Computed values

Compound & Space group & Case & Method & Result & experiment \\
\hline
Al$_{4}$AsTe$_{3}$ & I4/mmm & - & SevenNet-0 (machine-learned potential) & lowest optical phonon at the zone centre (negative if imaginary) -122.8 cm⁻¹ & - \\
Ca-La-Rh-Ni compound CaLaRhNi & Amm2 & - & DFT (r2SCAN) & lowest optical phonon at the zone centre (negative if imaginary) 74.90 cm⁻¹ & - \\
ordered Hf$_{0.5}$Zr$_{0.5}$SSe & Cm & +3% [010] uniaxial strain, lateral dimensions fixed & PET-MAD-S 1.6+D3(BJ) (machine-learned potential) & lowest optical phonon at the zone centre (negative if imaginary) 61.43 cm⁻¹ & - \\
Ca2TaNO3 & Cmcm & on the lattice of Sr2TaNO3 & hybrid DFT (HSE06) & lowest optical phonon at the zone centre (negative if imaginary) -160.5 cm⁻¹ & - \\
zirconium niobium oxide (Zr$_{3}$NbO$_{8}$) & P$\bar{4}$3m & - & DFT (PBEsol) & lowest optical phonon at the zone centre (negative if imaginary) -94.74 cm⁻¹ & - \\
In$_{2}$Al$_{2}$N$_{3}$As & Cmm2 & at 4.5 GPa & SG4 & lowest optical phonon at the zone centre (negative if imaginary) 83.16 cm⁻¹ & - \\
Mo-Ir compound MoIr & P4/mmm & - & optB88-vdW & lowest optical phonon at the zone centre (negative if imaginary) 130.6 cm⁻¹ & - \\
rutile SnO2 & P42/mnm & - & PBEsol+D3(BJ)-ATM+SOC & lowest optical phonon at the zone centre (negative if imaginary) 93.74 cm⁻¹ & - \\
Ti-Rh-Co-Ni compound Ti$_{2}$Rh$_{2}$Co$_{3}$Ni & Fmmm & - & hybrid DFT (HSE06) & lowest optical phonon at the zone centre (negative if imaginary) 115.7 cm⁻¹ & - \\
La$_{2}$In$_{2}$O$_{2}$Se$_{3}$S & Pmc2$_{1}$ & - & DFT (PBEsol) & lowest optical phonon at the zone centre (negative if imaginary) -37.81 cm⁻¹ & - \\
calcium tantalum oxide (CaTa$_{2}$O$_{6}$) & P4/mmm & constrained to the SrTa$_{2}$O$_{6}$ lattice & GAM & lowest optical phonon at the zone centre (negative if imaginary) -161.6 cm⁻¹; mean electronic relative permittivity 5.216; long-wavelength refractive index (mean over directions) 2.284; birefringence (extraordinary less ordinary index) -0.004 & - \\
indium selenide (InSe) & R$\bar{3}$m & - & HSE06+D3 & lowest optical phonon at the zone centre (negative if imaginary) 40.80 cm⁻¹ & - \\
Pt-Rh compound Pt$_{3}$Rh & Pm$\bar{3}$m & - & DFT (r2SCAN) & lowest optical phonon at the zone centre (negative if imaginary) 126.2 cm⁻¹; electron-phonon coupling constant λ 0.585; electrons' mean free path at 300 K 4.507 nm & - \\
Ni$_{5}$GeAs & P4/mmm & - & DFT (PBEsol) & lowest optical phonon at the zone centre (negative if imaginary) 143.0 cm⁻¹ & - \\
cubic Laves phase TiCo$_{2}$ & - & biaxially strained by +3% in the (110) plane, cell otherwise fixed & DFT (r2SCAN) & lowest optical phonon at the zone centre (negative if imaginary) -36.84 cm⁻¹ & - \\
ordered In$_{0.25}$Ga$_{0.75}$P$_{0.75}$Sb$_{0.25}$ & P3m1 & biaxially strained by +1.6% in the (11$\bar{2}$0) plane, cell otherwise fixed & DFT (r2SCAN) & lowest optical phonon at the zone centre (negative if imaginary) 46.32 cm⁻¹ & - \\
In$_{2}$Al$_{5}$As$_{4}$P$_{3}$ & R3m & - & DFT (r2SCAN) & lowest optical phonon at the zone centre (negative if imaginary) 36.90 cm⁻¹ & - \\
tin hydride (SnH$_{4}$) & C2/c & at 3 GPa & optPBE-vdW & lowest optical phonon at the zone centre (negative if imaginary) 46.53 cm⁻¹ & - \\
hcp Fe & - & +0.75% (11$\bar{2}$0) biaxial strain & DFT (r2SCAN) & lowest optical phonon at the zone centre (negative if imaginary) 239.2 cm⁻¹ & - \\
baddeleyite-type HfO$_{2}$ & - & under +1.5% shear between [100] and [010] & DFT (PBEsol) & lowest optical phonon at the zone centre (negative if imaginary) 115.0 cm⁻¹; mean electronic relative permittivity 4.949; long-wavelength refractive index (mean over directions) 2.225 & HfO2 (monoclinic, P21/c): refractive index 1.88 (film, at 630 nm, sputtered 120 min, 410 nm thick, spectrophotometry); unstrained HfO2 (phase not stated): electronic permittivity 4 (refractive index squared) \\
copper gold oxide (CuAuO$_{2}$) & R$\bar{3}$m & - & MACE-MPA-0 (machine-learned potential) & lowest optical phonon at the zone centre (negative if imaginary) -135.4 cm⁻¹ & - \\
potassium niobium telluride (KNbTe$_{2}$) & P6$_{3}$/mmc & - & PET-OMat-S+D3(BJ) (machine-learned potential) & lowest optical phonon at the zone centre (negative if imaginary) 31.71 cm⁻¹; mean lattice thermal conductivity at 300 K 5.744 W/(m K); lattice thermal conductivity across the c axis at 300 K 6.812 W/(m K); lattice thermal conductivity along the c axis at 300 K 3.609 W/(m K); mean lattice thermal conductivity at 300 K with a single isotope of each element 5.880 W/(m K) & - \\
Lu-Ir-Au compound LuIr$_{4}$Au & F$\bar{4}$3m & constrained to the LuNi$_{4}$Au lattice & DFT (r2SCAN) & lowest optical phonon at the zone centre (negative if imaginary) -101.7 cm⁻¹ & - \\
lithium silver gallium sulfide (LiAgGa$_{2}$S$_{4}$) & I$\bar{4}$2m & - & hybrid DFT (HSE06) & lowest optical phonon at the zone centre (negative if imaginary) 63.11 cm⁻¹ & - \\